{"formula": "cobalt nickel tungsten phosphide CoNiW2P4", "sg": "P-3m1, trigonal", "xc": "PET-OMat-S (machine-learned potential)", "volume [Å³/atom]": 13}
{"formula": "Na3SeH", "sg": "Pm-3m", "xc": "PET-MAD-S 1.6 (machine-learned potential)", "volume [Å³/atom]": 18}
{"formula": "Cs2 Cu1 K1 Rb2 Sb2", "sg": "R-3m, rhombohedral", "case": "-1% isotropic strain within the (10-10) plane", "xc": "MACE-MPA-0 (machine-learned potential)", "volume [Å³/atom]": 41}
{"formula": "MgZrTe2", "sg": "P63/mmc", "case": "at 2 GPa", "xc": "PET-OMAD-S (machine-learned potential)", "volume [Å³/atom]": 24}
{"formula": "C2 Si2 Ta1 Ti3", "sg": "Pmm2, orthorhombic", "case": "pressure: 3 GPa", "xc": "r²SCAN", "volume [Å³/atom]": 14}
{"formula": "intermetallic Ti3Co4Pt", "sg": "R-3m, rhombohedral", "xc": "PET-OMat-S (machine-learned potential)", "volume [Å³/atom]": 13}
{"formula": "CaSiF6 (calcium hexafluorosilicate)", "sg": "R-3, rhombohedral", "xc": "r²SCAN", "remark": "doubtful: it relaxed to a cell whose proportions differ from the given one's by over 8%", "volume [Å³/atom]": 13}
{"formula": "ordered Al0.5Ga0.5B2", "sg": "Fmm2, orthorhombic", "xc": "r²SCAN", "volume [Å³/atom]": 9}